First-principles data

Q: What does LAK on r2SCAN geometries give for an O atom (bonded to 1 In, 1 Ga and 2 Zn; 3.94 Å from the defect) at interstitial H (charge -1; as a hydroxyl; nearest metals Zn at 2.6 Å, In at 2.7 Å, In at 2.7 Å, In at 2.7 Å and In at 2.9 Å) in non-crystalline InGaZnO₄ formed by cooling at 270 kelvin per picosecond (remark: such values missed their lab check; a learned potential made the glass; it may ionize in a larger cell; metals trap two of the electrons, and in HSE06 such forms are almost never as stable as charge +1)?
A: The quadrupole coupling C_Q of ¹⁷O is -2.57 MHz.